DFT results

PBEsol run on LuCo2Si2 [I4/mmm] finished: phonon-limited resistivity at 300 K = 13.6 μΩ cm